{"compound": "CuNi2Si", "space_group": "P4/mmm", "method": "PBEsol+DMFT", "largest long-lived d-shell local moment in the paramagnetic state [Bohr magnetons]": 0.061, "largest instantaneous d-electron local moment [Bohr magnetons]": 0.978, "m*/m_band": 1.223}
{"compound": "IrCo5", "space_group": "C2/m", "method": "PBEsol+DMFT", "largest long-lived d-shell local moment in the paramagnetic state [Bohr magnetons]": 0.712, "largest instantaneous d-electron local moment [Bohr magnetons]": 1.611, "m*/m_band": 1.983}
{"compound": "Co4AgTa", "space_group": "F-43m", "system": "on the lattice of TaRhCo4", "method": "PBEsol+DMFT", "largest long-lived d-shell local moment in the paramagnetic state [Bohr magnetons]": 0.393, "largest instantaneous d-electron local moment [Bohr magnetons]": 1.477, "m*/m_band": 1.664}
{"compound": "RhPSe", "space_group": "P213", "method": "PBEsol+DMFT", "largest long-lived d-shell local moment in the paramagnetic state [Bohr magnetons]": 0.000, "largest instantaneous d-electron local moment [Bohr magnetons]": 1.175}
{"compound": "Ta6TiHfSi4", "space_group": "Amm2", "method": "PBEsol+DMFT", "largest long-lived d-shell local moment in the paramagnetic state [Bohr magnetons]": 0.100, "largest instantaneous d-electron local moment [Bohr magnetons]": 1.609, "m*/m_band": 1.023}
{"compound": "Cu2Sb-type MnAlGe", "space_group": "P4/nmm", "system": "+2% uniaxial strain along [001], other dimensions held", "method": "PBEsol+DMFT", "largest long-lived d-shell local moment in the paramagnetic state [Bohr magnetons]": 2.255, "largest instantaneous d-electron local moment [Bohr magnetons]": 2.778}
{"compound": "CuSiO3", "space_group": "Pmma", "method": "PBEsol+DMFT", "remark": "not the ground state", "largest long-lived d-shell local moment in the paramagnetic state [Bohr magnetons]": 0.856, "largest instantaneous d-electron local moment [Bohr magnetons]": 0.937}
{"compound": "Pt3Nb", "space_group": "P4/mmm", "method": "PBEsol+DMFT", "largest long-lived d-shell local moment in the paramagnetic state [Bohr magnetons]": 0.093, "largest instantaneous d-electron local moment [Bohr magnetons]": 1.710, "m*/m_band": 1.031}
{"compound": "CuTi", "space_group": "P21/m", "system": "on the lattice of TiPt", "method": "PBEsol+DMFT", "largest long-lived d-shell local moment in the paramagnetic state [Bohr magnetons]": 0.413, "largest instantaneous d-electron local moment [Bohr magnetons]": 1.724, "m*/m_band": 1.358}
{"compound": "Ti3Pt", "space_group": "Pm-3n", "system": "-2% biaxial strain in the (111) plane", "method": "PBEsol+DMFT", "largest long-lived d-shell local moment in the paramagnetic state [Bohr magnetons]": 0.189, "largest instantaneous d-electron local moment [Bohr magnetons]": 1.641, "m*/m_band": 1.196}
{"compound": "In3Rh2", "space_group": "P-3m1", "method": "PBEsol+DMFT", "largest long-lived d-shell local moment in the paramagnetic state [Bohr magnetons]": 0.062, "largest instantaneous d-electron local moment [Bohr magnetons]": 1.133, "m*/m_band": 1.084}
{"compound": "Co2SiGe2", "space_group": "P-3m1", "method": "PBEsol+DMFT", "largest long-lived d-shell local moment in the paramagnetic state [Bohr magnetons]": 0.061, "largest instantaneous d-electron local moment [Bohr magnetons]": 1.323, "m*/m_band": 1.207}
{"compound": "PdPtAuCu2", "space_group": "Cm", "method": "PBEsol+DMFT", "largest long-lived d-shell local moment in the paramagnetic state [Bohr magnetons]": 0.017, "largest instantaneous d-electron local moment [Bohr magnetons]": 0.652, "m*/m_band": 1.012}
{"compound": "Rh2Ni3", "space_group": "Immm", "method": "PBEsol+DMFT", "largest long-lived d-shell local moment in the paramagnetic state [Bohr magnetons]": 0.252, "largest instantaneous d-electron local moment [Bohr magnetons]": 1.265, "m*/m_band": 1.666}
{"compound": "cubic antiperovskite MgNi3C", "method": "PBEsol+DMFT", "largest long-lived d-shell local moment in the paramagnetic state [Bohr magnetons]": 0.105, "largest instantaneous d-electron local moment [Bohr magnetons]": 0.999, "m*/m_band": 1.340}
{"compound": "NiAuO2", "space_group": "P63/mmc", "system": "on the lattice of AuRhO2", "method": "PBEsol+DMFT", "largest long-lived d-shell local moment in the paramagnetic state [Bohr magnetons]": 1.687, "largest instantaneous d-electron local moment [Bohr magnetons]": 1.804, "m*/m_band": 2.990}
{"compound": "Ni4CaO8", "space_group": "R-3m", "system": "+1.5% biaxial strain in the (0001) plane", "method": "PBEsol+DMFT", "largest long-lived d-shell local moment in the paramagnetic state [Bohr magnetons]": 1.781, "largest instantaneous d-electron local moment [Bohr magnetons]": 1.847}
{"compound": "TiPtSi", "space_group": "P-62m", "method": "PBEsol+DMFT", "largest long-lived d-shell local moment in the paramagnetic state [Bohr magnetons]": 0.178, "largest instantaneous d-electron local moment [Bohr magnetons]": 1.635, "m*/m_band": 1.164}
{"compound": "CuAsO4", "space_group": "I-4", "method": "PBEsol+DMFT", "largest long-lived d-shell local moment in the paramagnetic state [Bohr magnetons]": 0.000, "largest instantaneous d-electron local moment [Bohr magnetons]": 0.827}
{"compound": "GaAl3NbZr", "space_group": "R3m", "method": "PBEsol+DMFT", "largest long-lived d-shell local moment in the paramagnetic state [Bohr magnetons]": 0.082, "largest instantaneous d-electron local moment [Bohr magnetons]": 1.741, "m*/m_band": 1.039}
{"compound": "InCr2B2", "space_group": "Cmmm", "system": "+1.5% uniaxial strain along [010]", "method": "PBEsol+DMFT", "largest long-lived d-shell local moment in the paramagnetic state [Bohr magnetons]": 0.410, "largest instantaneous d-electron local moment [Bohr magnetons]": 1.966, "m*/m_band": 1.407}
{"compound": "Ti6O", "space_group": "P-31m", "system": "-1% biaxial strain in the (11-20) plane", "method": "PBEsol+DMFT", "largest long-lived d-shell local moment in the paramagnetic state [Bohr magnetons]": 0.120, "largest instantaneous d-electron local moment [Bohr magnetons]": 1.650, "m*/m_band": 1.240}
{"compound": "Sn3Rh2Ge", "space_group": "Fmm2", "method": "PBEsol+DMFT", "largest long-lived d-shell local moment in the paramagnetic state [Bohr magnetons]": 0.043, "largest instantaneous d-electron local moment [Bohr magnetons]": 1.163, "m*/m_band": 1.056}
{"compound": "Ti3MnFe2", "space_group": "P4/mmm", "system": "at 2 GPa", "method": "PBEsol+DMFT", "largest long-lived d-shell local moment in the paramagnetic state [Bohr magnetons]": 0.478, "largest instantaneous d-electron local moment [Bohr magnetons]": 1.937, "m*/m_band": 1.425}